Calculated properties

crystal  system  theory  remark  result
SiH overlayer on Ti5Si3(0001) with both Si and Ti exposed  1.44 nm² cell  rev-vdW-DF2  not checked against measurements; the program warned about an electronic state  mean energy of formation per adsorbate from SiH4(g) and H2(g) at 0.7 per nm² -0.92 eV; mean energy of formation per adsorbate from SiH4(g) and H2(g) at 4.2 per nm² -0.80 eV; mean energy of formation per adsorbate from SiH4(g) and H2(g) at 13.9 per nm² -0.42 eV
layer of Ir adatoms on the Ir(100) surface  1.19 nm² cell  r2SCAN+rVV10//rev-vdW-DF2  not checked against measurements; lies above a mixture of thinner and denser layers in rev-vdW-DF2  E_f per adsorbate at 2.5 nm⁻² (average, referenced to bulk Ir) 0.44 eV; E_f per adsorbate at 5.0 nm⁻² (average, referenced to bulk Ir) 0.33 eV; E_f per adsorbate at 7.6 nm⁻² (average, referenced to bulk Ir) 0.24 eV; E_f per adsorbate at 10.1 nm⁻² (average, referenced to bulk Ir) 0.13 eV
adlayer of TiCp on Si/Ti-terminated C54-TiSi2(131) (axes a < b < c)  1.84 nm² cell  optB88-vdW//rev-vdW-DF2  not checked against measurements  E_f per adsorbate at 3.8 nm⁻² (average, referenced to Ti(s), CH4(g) and H2(g)) 3.68 eV; E_f per adsorbate at 4.3 nm⁻² (average, referenced to Ti(s), CH4(g) and H2(g)) 3.99 eV; E_f per adsorbate at 5.4 nm⁻² (average, referenced to Ti(s), CH4(g) and H2(g)) 4.47 eV
atomic carbon adsorbed as a layer on Rh(100)  1.16 nm² cell  optB88-vdW//rev-vdW-DF2  -  mean energy of formation per adsorbate from CH4(g) and H2(g) at 12.0 per nm² 1.37 eV
adlayer of CuCp on Al/Cu-terminated η2-CuAl(001) (axes b < c < a)  1.23 nm² cell  RPBE//rev-vdW-DF2  not checked against measurements  E_f per adsorbate at 0.8 nm⁻² (average, referenced to Cu(s), CH4(g) and H2(g)) 6.39 eV; E_f per adsorbate at 1.6 nm⁻² (average, referenced to Cu(s), CH4(g) and H2(g)) 6.51 eV; E_f per adsorbate at 2.4 nm⁻² (average, referenced to Cu(s), CH4(g) and H2(g)) 6.57 eV; E_f per adsorbate at 3.2 nm⁻² (average, referenced to Cu(s), CH4(g) and H2(g)) 6.66 eV; E_f per adsorbate at 4.1 nm⁻² (average, referenced to Cu(s), CH4(g) and H2(g)) 7.10 eV; E_f per adsorbate at 4.9 nm⁻² (average, referenced to Cu(s), CH4(g) and H2(g)) 7.39 eV